Calculated properties

compound  case  functional  remark  result
acid-base equilibrium [Ge(C$_2$H$_4$NO$_2$)(OH)$_4$]⁻ + H$_2$O ⇌ H⁺ + [Ge(C$_2$H$_4$NO$_2$)(OH)$_5$]²⁻ in water  ligand, in any protonation state: glycinate  ωB97M-V/SMD//B3LYP-D4 with no outer waters and a literature proton hydration energy  this method missed its lab check; the method's mean absolute error on like measurements is 4.1 log units  pKa value at 25 °C 18.0; standard Gibbs free energy of reaction at 25 °C 102.9 kJ mol⁻¹
acid-base equilibrium [OsO$_4$(OH)]⁻ + H$_2$O ⇌ H⁺ + [OsO$_4$(OH)$_2$]²⁻ in water  -  ωB97M-V/SMD//B3LYP-D4 with 12 explicit outer waters plus a DLPNO-CCSD(T) correction found without them  the same calculation in ωB97M-V/SMD missed its lab check; the method's mean absolute error on like measurements is 1.9 log units  pKa value at 25 °C 15.5
formation of the [Ru(HO$_2$)(OH)$_4$(H$_2$O)]⁻ anion by H⁺ release from aqueous [Ru(HO$_2$)(OH)$_3$(H$_2$O)$_2$]  ligand, in any protonation state: peroxide  PBE0-D3(BJ)/SMD//B3LYP-D4 with 12 explicit outer waters  the same calculation in ωB97M-V/SMD missed its lab check; the method's mean absolute error on like measurements is 2.2 log units  pKa value at 25 °C 4.9
aqueous equilibrium HS⁻ ⇌ S²⁻ + H⁺  ligand, in any protonation state: sulfide  ωB97M-V/SMD//B3LYP-D4 with 12 explicit outer waters  the method's mean absolute error on like measurements is 1.1 log units  pKa value at 25 °C 21.0; standard Gibbs free energy of reaction at 25 °C 119.7 kJ mol⁻¹
formation of the [Ag(SO$_4$)(H$_2$O)$_3$]⁻ anion by H⁺ release from aqueous [Ag(HSO$_4$)(H$_2$O)$_3$]  ligand, in any protonation state: sulfate  r2SCAN-D4/SMD//B3LYP-D4 with no outer waters and a literature proton hydration energy  the same calculation in ωB97M-V/SMD missed its lab check; the method's mean absolute error on like measurements is 4.0 log units; a structure keeps a stray imaginary mode  pKa value at 25 °C 2.0
the aqueous equilibrium C4H8NO4⁺ ⇌ C4H7NO4 + H⁺  ligand, in any protonation state: iminodiacetate  PBE0-D3(BJ)/SMD//B3LYP-D4 with no outer waters and a literature proton hydration energy  the same calculation in ωB97M-V/SMD missed its lab check; the method's mean absolute error on like measurements is 3.8 log units  pKa value at 25 °C 1.8
formation of the [Cu(SO$_4$)(H$_2$O)$_3$]⁻ anion by H⁺ release from aqueous [Cu(HSO$_4$)(H$_2$O)$_3$]  ligand, in any protonation state: sulfate  LC-ωPBE-D3(BJ)/SMD//B3LYP-D4 with no outer waters and a literature proton hydration energy  the same calculation in ωB97M-V/SMD missed its lab check; the method's mean absolute error on like measurements is 4.1 log units  pKa value at 25 °C 2.1
formation of the [MoO$_3$(C$_2$H$_4$NO$_2$)(C$_2$H$_5$NO$_2$)]⁻ anion by H⁺ release from aqueous [MoO$_2$(C$_2$H$_4$NO$_2$)(C$_2$H$_5$NO$_2$)(OH)]  ligand, in any protonation state: glycinate  PBE0-D3(BJ)/SMD//B3LYP-D4 with no outer waters and a literature proton hydration energy  the same calculation in ωB97M-V/SMD missed its lab check; the method's mean absolute error on like measurements is 4.1 log units  pKa value at 25 °C 7.1